DFT results

We ran DFT (PBE) on Ba₂TiTaO₆ (P4/mmm) (remark: doubtful: it includes the strain energy of another functional's geometry) and found that its enthalpy of formation is -3.0 eV atom⁻¹.